With r2SCAN+rVV10, we obtain for a (001)-oriented surface of Ag$_{2}$KSbS$_{4}$ (space group I$\bar{4}$2m, No. 121) an ionization potential (IP) of 5.42 eV. Calculations on a (100)-oriented surface of Fe$_{2}$NiO$_{4}$ (space group I$\bar{4}$2d, No. 122) with r2SCAN yield an ionization potential (IP) of 4.97 eV. With r2SCAN, we obtain for a (100)-oriented surface of CdPtO$_{4}$H$_{2}$ (space group C2/m, No. 12) an ionization potential (IP) of 4.84 eV. Calculations on a (11$\bar{2}$)-oriented surface of V$_{2}$TiMgO$_{8}$ (space group C2/m, No. 12) with r2SCAN yield an ionization potential (IP) of 7.69 eV. With r2SCAN+rVV10, we obtain for a (111)-oriented surface of SnMgNa$_{2}$S$_{4}$ (space group P2/m, No. 10) an ionization potential (IP) of 5.70 eV. Calculations on a (001)-oriented surface of BiPbAgO$_{2}$Te (space group P4/nmm, No. 129) with r2SCAN+rVV10 yield an ionization potential (IP) of 2.88 eV. Calculations on a (001)-oriented surface of SiCl$_{2}$ (space group Pnma, No. 62) with r2SCAN+rVV10 yield an ionization potential (IP) of 6.18 eV. Calculations on the (110) surface of Zn6SnO8 (space group Fm-3m) with r2SCAN yield an ionization potential (IP) of 5.87 eV. With r2SCAN, we obtain for a (010)-oriented surface of WCaNa$_{4}$N$_{4}$ (space group Cm, No. 8) an ionization potential (IP) of 3.13 eV. Calculations on a (11$\bar{1}$)-oriented surface of InNaSi$_{2}$O$_{6}$ (space group C2/c, No. 15) with r2SCAN yield an ionization potential (IP) of 6.49 eV. With r2SCAN, we obtain for a (110)-oriented surface of BeLi$_{2}$SiC$_{2}$ (space group I$\bar{4}$2d, No. 122) an ionization potential (IP) of 3.61 eV. Calculations on a (10$\bar{1}$0)-oriented surface of VTl$_{3}$O$_{4}$ (space group P6$_{3}$, No. 173) with r2SCAN yield an ionization potential (IP) of 5.52 eV. Calculations on a (001)-oriented surface of HfSe$_{2}$Cl$_{2}$ (space group C2/m, No. 12) with r2SCAN+rVV10 yield an ionization potential (IP) of 5.95 eV. With r2SCAN+U, we obtain for a (010)-oriented surface of FeNdBaO$_{4}$ (space group Pnma, No. 62) (remark: 4f levels left out) an ionization potential (IP) of 5.34 eV. With r2SCAN, we obtain for the (111) surface of Dy2O3 (space group Ia-3) (remark: 4f levels left out) an ionization potential (IP) of 5.68 eV. Calculations on a (001)-oriented surface of inverse spinel Ga$_{2}$MgO$_{4}$ (space group Imma, No. 74) with r2SCAN yield an ionization potential (IP) of 8.09 eV. Calculations on a (10$\bar{1}$)-oriented surface of FeN$_{2}$O$_{6}$ (space group P2$_{1}$/c, No. 14) with r2SCAN+U+rVV10 yield an ionization potential (IP) of 6.98 eV. With r2SCAN+U, we obtain for a (201)-oriented surface of Ni$_{4}$CuO$_{5}$ (space group C2/m, No. 12) an ionization potential (IP) of 4.93 eV. With r2SCAN+rVV10, we obtain for a (001)-oriented surface of LiV$_{2}$Mo$_{2}$O$_{12}$As (space group P2$_{1}$/c, No. 14) an ionization potential (IP) of 4.35 eV. Calculations on the (101) surface of Cs2PdGeO4 (space group P42/m) with r2SCAN yield an ionization potential (IP) of 2.74 eV. Calculations on a (001)-oriented surface of GdBa$_{2}$O$_{3}$F (space group P4/nmm, No. 129) with r2SCAN yield an ionization potential (IP) of 3.89 eV. Calculations on the (100) surface of LiAg23RuSb7O32 (space group C2) with r2SCAN yield an ionization potential (IP) of 5.15 eV. Calculations on the (102) CuPrS2 surface (space group P21/c) with r2SCAN (remark: 4f levels left out) yield an ionization potential (IP) of 4.58 eV. Calculations on a (10$\bar{1}$4)-oriented surface of BiNaS$_{2}$ (space group R$\bar{3}$m, No. 166) with r2SCAN yield an ionization potential (IP) of 4.99 eV.